First-principles data

According to LDA, Cu2Ru2NiIr (space group C2/m, no. 12) (remark: doubtful: it includes the strain energy of another functional's geometry) has a formation energy referenced to the P-3m1 phases of IrNi3Cu2 and IrRu3Cu2 of 33.74 meV/atom.